First-principles data

trigonal nickel copper beryllium silicide Ni₄Cu₂Be₃Si₃ (space group P3̄m1, no. 164), interstitial H; r²SCAN; binding energy of one added H atom -1.38 eV; volume that one added H atom takes up 3.7 Å³; change of the cell's net moment with one H atom added 0.00 μB
NaYOs3Si3 (space group P4/nmm); r²SCAN; volume 18 Å³ per atom
monoclinic Hf₁₀Ta₂Be₄HgSi₈Te₄ (space group C2/m, no. 12); r2SCAN+rVV10; formation energy -0.7 eV per atom
BaSiSe3 (space group Pnma), (001) surface; r²SCAN; surface energy 0.3 J/m²